optB88-vdW//rev-vdW-DF2 gives the reaction Al(Me-amd)(C2H5)* → Al(Me-amd)* + C2H5* on Al/Cu-terminated θ-CuAl2(101) (Me-amd: N,N'-dimethylacetamidinate) (remark: the same calculation in rev-vdW-DF2 missed its lab check) an intrinsic activation energy of the surface step, from the adsorbed reactant of 0.70 eV.
DFT (r2SCAN) predicts that an O atom (bonded to 2 In and 1 Ga; 2.39 Å from the defect) at interstitial H (charge -1; as H on metal; nearest metals In at 1.8 Å, Ga at 1.9 Å, Ga at 2.3 Å, In at 2.6 Å and Ga at 3.7 Å) in amorphous In-Ga-Zn oxide (In:Ga:Zn = 3:2:1) (remark: such values missed their lab check; a learned potential made the glass; usually not the lowest form at this charge; includes a lasting rearrangement of the glass) has a ¹⁷O quadrupolar coupling constant C_Q of 4.28 MHz and an electric-field-gradient (EFG) asymmetry η of 0.41.
harmonic transition-state theory on rev-vdW-DF2 predicts that the reaction Mo(C6H6)2* → Mo(cyclo[CCHCHCHCHCH])(C6H6)* + H* on Mo(321) precovered with 1.2 C6H6 per nm² (1.67 nm² cell) (remark: this method missed its lab check on clean surfaces' barriers; an adsorbate's ring lies on the surface, and has nearly left its metal; DFT didn't follow the whole path; may be too fast, as any rise to the separated fragments isn't counted) has a 200 °C forward rate constant, log10(k/s⁻¹) of 10.3, a 300 °C forward rate constant, log10(k/s⁻¹) of 10.7 and a 400 °C forward rate constant, log10(k/s⁻¹) of 11.0.
HSE06 on r2SCAN geometries gives an O atom (bonded to 2 In and 1 Ga; 2.90 Å from the defect) at interstitial H (charge +1; as a hydroxyl; nearest metals In at 2.6 Å, In at 2.7 Å, Ga at 2.7 Å, In at 2.8 Å and In at 3.0 Å) in amorphous In-Ga-Zn oxide (In:Ga:Zn = 2:1:2) (remark: such values missed their lab check; a learned potential made the glass) a ¹⁷O quadrupolar coupling constant C_Q of 4.89 MHz.
RPBE on rescaled PBEsol geometries predicts that atomic carbon adsorbed on the (111) surface of cubic Co in #225 (bulk-terminated stepped (332) surface, B-type close-packed step with a triangular microfacet, 11.3 Å terraces, C at the step, one per 7.3 Å of step length, coordinated to 1 Co at the step foot, 2 on the terrace and 2 at the step edge) (remark: not checked against measurements; a single point with large forces left, so relaxing it would change the energy) has a relative energy ΔE with respect to the most favorable terrace site of -0.27 eV.
PBEsol on HSE06 geometries gives Sc_Al in corundum (Al2O3) (charge +1, spin 1/2, about C1 symmetry, nucleus: Al with 6 O at 1.84 to 1.97 Å, 1.92 Å from the atom with the most spin) (remark: the sign means little, as η is near 1) a ²⁷Al quadrupolar coupling constant of 1.91 MHz.
LAK on r2SCAN geometries gives an O atom (bonded to 2 In and 1 Ga; 3.27 Å from the defect) at an O vacancy (charge 0; the missing O was bonded to 2 In and 1 Ga; nearest metals In at 1.7 Å, In at 1.9 Å, Ga at 2.0 Å, In at 3.6 Å and In at 3.8 Å) in amorphous ternary oxide containing indium and gallium in a mole ratio of 2 to 1 (remark: such values missed their lab check; a learned potential made the glass) a ¹⁷O quadrupolar coupling constant C_Q of -2.20 MHz.
ωB97M-V/SMD//B3LYP-D4 predicts that the aqueous cleavage of the Mo-O bond of MoO2(OH)-OMoO2OH (a cluster model of MoO3) by F⁻ (1 further explicit water, etchant at 1 mol/L, a path on which the metal first binds the new group) (remark: this method missed its lab check; the metal has fewer neighbors than in many solids, so may react far more easily than its film; the metal may hold too few waters; with so few waters the barrier may be far off; ωB97M-V's barriers on metals are below measured ones; forms with a further bridge, which can be much lower, were left out) has an activation free energy at 25 °C (largest rise from the reactants or any earlier minimum) of 40.0 kJ/mol and a log10 of the Eyring rate constant per bond (s⁻¹) at 25 °C and 1 M etchant of 5.8.